Computed values

According to PBE+SOC, Ag3Li3Sn2 [Pmm2] (remark: doubtful) has a DOS within ~0.2 eV of EF of 0.274 states/eV per atom.

According to SevenNet-l3i5 (machine-learned potential), NbPbSi2Ge4 [Pm] has a G_VRH of 18.70 GPa, an aggregate Young's modulus Y (VRH) of 50.73 GPa, a Voigt-Reuss-Hill Poisson ratio ν_VRH of 0.356, an isotropic aggregate VP of 3.683 km s⁻¹, a transverse acoustic velocity vT in polycrystalline form of 1.740 km s⁻¹ and a Debye temperature (elastic) of 208.9 K.